Simulation summary

B2 ruthenium monosilicide, silver-on-silicon substitution, on 1 of 16 sublattice sites by BEEF-vdW → DOS near EF (about ±0.4 eV) 0.244 states/eV per atom
Sc4As3S [Cmmm] by HISS → DOS near EF (about ±0.4 eV) 0.198 states/eV per atom
Ti2CoCu3Al2 [Pm], Ga substituting for Al (5-fold site), 1 in 8 by rev-vdW-DF2 → DOS near EF (about ±0.4 eV) 0.697 states/eV per atom
W2Mo7Pt3 [Pm], Hf substituting for Mo (site 3 of 4), 1 in 14 by rVV10 → DOS near EF (about ±0.4 eV) 0.859 states/eV per atom
Pd5SnSe [P4/mmm], neutral tin-on-palladium antisite (11-fold site), 28-atom simulation cell by rev-vdW-DF2 → DOS near EF (about ±0.4 eV) 0.526 states/eV per atom
Y2PdAu3Ga4 [P-4m2], neutral Au vacancy (5-fold site), 30-atom cell by HISS → DOS near EF (about ±0.4 eV) 0.385 states/eV per atom
Ta3W3Mo2 [Amm2], scandium-on-tantalum substitution (next to 2 Mo, 2 Ta and 4 W), on 1 of 12 sublattice sites by hybrid DFT (HSE06) → DOS near EF (about ±0.4 eV) 0.568 states/eV per atom
Y3Rh2AuIn3 [P31m] by rVV10 → DOS near EF (about ±0.4 eV) 0.641 states/eV per atom